Calculated properties

With PBEsol + Boltzmann transport with a constant mean free path, we obtain for In4Sr in I4/mmm (structure optimized with r2SCAN) (remark: the same calculation in r2SCAN missed its lab check; so anisotropic that a polycrystal's value can lie far from the mean) a 1/(e·abs(mean RH)) at 295 K of 3.07 ×10²² cm⁻³ and a Hall mobility μH at 295 K per nanometer of mean free path of 0.750 cm²/Vs.